Calculations on PtGe2O6 (space group P42/mnm) (temperature: 300, grain: 20) with r2SCAN yield a lattice thermal conductivity along the most conductive direction at 300 K (BTE, r2SCAN) of 43.86 W/m·K, a direction-averaged phonon thermal conductivity of the isotopically pure crystal at 300 K from the Boltzmann transport equation with r2SCAN of 36.97 W/m·K, a 4-phonon to total scattering rate ratio for heat-carrying modes (phonon BTE, r2SCAN, 300 K) of 4 % and a Λ_50 at 300 K (phonon BTE, r2SCAN) of 89.7 nm.

Calculations on Li2Si2O5 (space group Ccc2) (temperature: 300) with r2SCAN yield a lattice thermal conductivity along the most conductive direction at 300 K (BTE, r2SCAN) of 10.31 W/m·K, a direction-averaged phonon thermal conductivity of the isotopically pure crystal at 300 K from the Boltzmann transport equation with r2SCAN of 8.62 W/m·K, a 4-phonon to total scattering rate ratio for heat-carrying modes (phonon BTE, r2SCAN, 300 K) of 16 % and a Λ_50 at 300 K (phonon BTE, r2SCAN) of 73.9 nm.

Calculations on delafossite CuRhO2 (space group R-3m) (temperature: 300) with r2SCAN yield a lattice thermal conductivity along the most conductive direction at 300 K (BTE, r2SCAN) of 80.32 W/m·K, a direction-averaged phonon thermal conductivity of the isotopically pure crystal at 300 K from the Boltzmann transport equation with r2SCAN of 82.86 W/m·K, a 4-phonon to total scattering rate ratio for heat-carrying modes (phonon BTE, r2SCAN, 300 K) of 19 %, a Λ_50 at 300 K (phonon BTE, r2SCAN) of 111.6 nm and a r2SCAN isotope effect P = (κ_pure − κ_nat)/κ_nat on the lattice thermal conductivity at 300 K of 3.6 %.

Calculations on Rb3SbO3 (space group P213) (temperature: 300) with r2SCAN yield a lattice thermal conductivity along the most conductive direction at 300 K (BTE, r2SCAN) of 0.71 W/m·K, a direction-averaged phonon thermal conductivity of the isotopically pure crystal at 300 K from the Boltzmann transport equation with r2SCAN of 0.71 W/m·K, a 4-phonon to total scattering rate ratio for heat-carrying modes (phonon BTE, r2SCAN, 300 K) of 18 % and a Λ_50 at 300 K (phonon BTE, r2SCAN) of 19.3 nm.

With r2SCAN, we obtain for monazite-type BiPO4 (space group P21/c) (temperature: 300) a lattice thermal conductivity along the most conductive direction at 300 K (BTE, r2SCAN) of 1.78 W/m·K, a direction-averaged phonon thermal conductivity of the isotopically pure crystal at 300 K from the Boltzmann transport equation with r2SCAN of 1.46 W/m·K, a 4-phonon to total scattering rate ratio for heat-carrying modes (phonon BTE, r2SCAN, 300 K) of 14 % and a Λ_50 at 300 K (phonon BTE, r2SCAN) of 3.0 nm.

With r2SCAN, we obtain for Sm2ONCl (space group P3m1) (temperature: 300) a lattice thermal conductivity along the most conductive direction at 300 K (BTE, r2SCAN) of 9.29 W/m·K, a direction-averaged phonon thermal conductivity of the isotopically pure crystal at 300 K from the Boltzmann transport equation with r2SCAN of 7.17 W/m·K, a 4-phonon to total scattering rate ratio for heat-carrying modes (phonon BTE, r2SCAN, 300 K) of 10 % and a Λ_50 at 300 K (phonon BTE, r2SCAN) of 25.3 nm.

Calculations on OsS2 (space group Pnnm) (temperature: 300, grain: 50) with r2SCAN yield a lattice thermal conductivity along the most conductive direction at 300 K (BTE, r2SCAN) of 52.37 W/m·K, a lattice contribution to the thermal conductivity along the least conducting axis at 300 K, calculated by solving the BTE with the r²SCAN functional of 29.15 W/m·K, a highest-to-lowest directional ratio of lattice thermal conductivity κ_l at 300 K obtained by solving the BTE with r2SCAN force constants of 1.80, a direction-averaged phonon thermal conductivity of the isotopically pure crystal at 300 K from the Boltzmann transport equation with r2SCAN of 40.31 W/m·K, an average frequency-normalised phonon linewidth at 300 K (Boltzmann transport, r2SCAN) of 0.4 % and a wave-like tunneling fraction of the lattice thermal conductivity at 300 K from the Boltzmann transport equation with r2SCAN of 0.0 %.

Calculations on PrAcO2Te (space group P4/nmm) (temperature: 300) with r2SCAN yield a lattice thermal conductivity along the most conductive direction at 300 K (BTE, r2SCAN) of 8.77 W/m·K, a direction-averaged phonon thermal conductivity of the isotopically pure crystal at 300 K from the Boltzmann transport equation with r2SCAN of 6.67 W/m·K, a 4-phonon to total scattering rate ratio for heat-carrying modes (phonon BTE, r2SCAN, 300 K) of 13 % and a Λ_50 at 300 K (phonon BTE, r2SCAN) of 19.4 nm.

Calculations on orthorhombic antiperovskite Ba3GeO (temperature: 300) with r²SCAN+rVV10 yield a lattice thermal conductivity along the most conductive direction at 300 K (BTE, r2SCAN) of 1.22 W/m·K, a lattice contribution to the thermal conductivity along the least conducting axis at 300 K, calculated by solving the BTE with the r²SCAN functional of 1.12 W/m·K, a highest-to-lowest directional ratio of lattice thermal conductivity κ_l at 300 K obtained by solving the BTE with r2SCAN force constants of 1.08, a direction-averaged phonon thermal conductivity of the isotopically pure crystal at 300 K from the Boltzmann transport equation with r2SCAN of 1.17 W/m·K, an average frequency-normalised phonon broadening at 300 K from r2SCAN including dispersion interactions of 5.3 % and an off-diagonal share of the phonon thermal conductivity at 300 K (r2SCAN including dispersion interactions) of 20 %.

Calculations on NaMg4V3O12 (space group I-42d) (temperature: 300) with r2SCAN yield a lattice thermal conductivity along the most conductive direction at 300 K (BTE, r2SCAN) of 5.37 W/m·K, a direction-averaged phonon thermal conductivity of the isotopically pure crystal at 300 K from the Boltzmann transport equation with r2SCAN of 4.83 W/m·K, a 4-phonon to total scattering rate ratio for heat-carrying modes (phonon BTE, r2SCAN, 300 K) of 5 % and a Λ_50 at 300 K (phonon BTE, r2SCAN) of 35.1 nm.

Calculations on layered LiRhO2 (space group R-3m) (temperature: 300, grain: 20) with r2SCAN yield a lattice thermal conductivity along the most conductive direction at 300 K (BTE, r2SCAN) of 8.15 W/m·K, a direction-averaged phonon thermal conductivity of the isotopically pure crystal at 300 K from the Boltzmann transport equation with r2SCAN of 6.38 W/m·K, a 4-phonon to total scattering rate ratio for heat-carrying modes (phonon BTE, r2SCAN, 300 K) of 33 % and a Λ_50 at 300 K (phonon BTE, r2SCAN) of 7.9 nm.

Calculations on normal spinel Mg2TiO4 (space group Fd-3m) (temperature: 300) with r2SCAN yield a lattice thermal conductivity along the most conductive direction at 300 K (BTE, r2SCAN) of 28.19 W/m·K, a direction-averaged phonon thermal conductivity of the isotopically pure crystal at 300 K from the Boltzmann transport equation with r2SCAN of 28.84 W/m·K, a 4-phonon to total scattering rate ratio for heat-carrying modes (phonon BTE, r2SCAN, 300 K) of 4 % and a Λ_50 at 300 K (phonon BTE, r2SCAN) of 66.7 nm.

With r2SCAN, we obtain for NaLi2PS4 (space group Pna21) (temperature: 300) a lattice thermal conductivity along the most conductive direction at 300 K (BTE, r2SCAN) of 1.18 W/m·K, a direction-averaged phonon thermal conductivity of the isotopically pure crystal at 300 K from the Boltzmann transport equation with r2SCAN of 0.92 W/m·K, a 4-phonon to total scattering rate ratio for heat-carrying modes (phonon BTE, r2SCAN, 300 K) of 17 % and a Λ_50 at 300 K (phonon BTE, r2SCAN) of 20.1 nm.

Calculations on BaLuCuS3 (space group Cmcm) (temperature: 300) with r²SCAN+rVV10 yield a lattice thermal conductivity along the most conductive direction at 300 K (BTE, r2SCAN) of 5.33 W/m·K, a lattice thermal conductivity along the least conductive direction at 300 K (dispersion-corrected r2SCAN) of 2.39 W/m·K, a κ_lat anisotropy (most conductive over least conductive direction) at T = 300 K in r2SCAN with a dispersion correction of 2.2, a direction-averaged phonon thermal conductivity of the isotopically pure crystal at 300 K from the Boltzmann transport equation with r2SCAN of 3.69 W/m·K, an average frequency-normalised phonon broadening at 300 K from r2SCAN including dispersion interactions of 1.4 % and a 4-phonon to total scattering rate ratio for heat-carrying modes (phonon BTE, r2SCAN, 300 K) of 14 %.

With r2SCAN, we obtain for delafossite LuAgO2 (temperature: 300) a lattice thermal conductivity along the most conductive direction at 300 K (BTE, r2SCAN) of 14.35 W/m·K, a direction-averaged phonon thermal conductivity of the isotopically pure crystal at 300 K from the Boltzmann transport equation with r2SCAN of 12.79 W/m·K, a 4-phonon to total scattering rate ratio for heat-carrying modes (phonon BTE, r2SCAN, 300 K) of 26 % and a Λ_50 at 300 K (phonon BTE, r2SCAN) of 60.6 nm.

Calculations on Li5TiN3 (space group Imm2) (temperature: 300) with r2SCAN yield a lattice thermal conductivity along the most conductive direction at 300 K (BTE, r2SCAN) of 9.28 W/m·K, a direction-averaged phonon thermal conductivity of the isotopically pure crystal at 300 K from the Boltzmann transport equation with r2SCAN of 8.39 W/m·K, a 4-phonon to total scattering rate ratio for heat-carrying modes (phonon BTE, r2SCAN, 300 K) of 8 % and a Λ_50 at 300 K (phonon BTE, r2SCAN) of 27.1 nm.